Task: estimate the MACE-MPA-0 (machine-learned potential) result for a substitutional iron impurity at the cobalt site (Fe_Co) in orthorhombic AgCoNbRu (space group Pmmm, no. 47) (1 in 8) (remark: doubtful: it relaxed to a cell whose proportions differ from the given one's by over 8%).
Answer: substitution energy 0.2 eV

Task: estimate the hybrid DFT (HSE06) result for a substitutional zirconium impurity at the hafnium site (Zr_Hf) (15-fold site) in orthorhombic Hf3Se (space group Cmcm, no. 63) (1 in 18).
Answer: substitution energy -0.3 eV

Q: What does hybrid DFT (HSE06) give for a neutral zinc vacancy (V_Zn) in tetragonal AuRuZn2 (space group P4/mmm, no. 123) (32-atom cell)?
A: The DOS near EF (about ±0.4 eV) is 0.337 states/eV per atom.

Q: What does DFT (PBEsol) give for Ca substituting for Na in Na2AgP (space group Cmcm) (1 in 16)?
A: The substitution energy is -0.7 eV.

Task: estimate the DFT (PBEsol) result for a neutral gold-on-indium antisite (Au_In) (site 1 of 2) in tetragonal AgAu15In4 (space group P4/mmm, no. 123) (40-atom cell).
Answer: DOS near EF (about ±0.4 eV) 0.317 states/eV per atom

Q: What does DFT (r2SCAN) give for tetragonal AgBO4Zn2 (space group I-42m, no. 121)?
A: The hole effective mass (harmonic mean over directions) is 1.445 m0.

Q: What does DFT (PBEsol) give for trigonal AlGeO3 (space group P-31m, no. 162) (remark: without LO-TO splitting)?
A: The highest phonon wavenumber at q = 0 (without LO–TO splitting) is 791 cm⁻¹.

Q: What does hybrid DFT (HSE06) give for tetragonal Ir2NiZr (space group P4/mmm, no. 123)?
A: The DOS near EF (about ±0.4 eV) is 0.539 states/eV per atom, the polycrystalline shear modulus in the Voigt-Reuss-Hill approximation is 137.3 GPa, the VRH-averaged elastic modulus E is 349.8 GPa, the elastic stiffness constant C11 is 398.1 GPa, the elastic stiffness constant C12 is 173.5 GPa and the elastic stiffness constant C13 is 197.7 GPa.

Q: What does DFT (r2SCAN) give for a neutral Sn-on-Ti antisite (site 2 of 2) in Ti2NbSn (space group Ama2) (32-atom cell)?
A: The DOS near EF (about ±0.4 eV) is 1.111 states/eV per atom.

Q: What does DFT (LDA) give for the (101) surface of BaIn2Te4 (space group P4/nbm) (13.6 Å film) (remark: doubtful: it includes the strain energy of another functional's geometry)?
A: The surface formation energy is 0.5 J m-2.

Task: estimate the PBE0 result for a substitutional nickel impurity at the titanium site (Ni_Ti) in 1T-S2Ti (1 in 9).
Answer: theoretical max. energy gap near EF 1.202 eV and theoretical energy separation between the highest filled and lowest empty states 1.202 eV
Experimentally, undoped S2Ti (CdI2 type, P-3m1) has a band gap of 0.3 eV (single crystal).

Q: What does DFT (PBEsol) give for CaPb2Te3 (space group Immm)?
A: The lowest optical phonon frequency at Γ (imaginary shown as negative) is 37.71 cm⁻¹.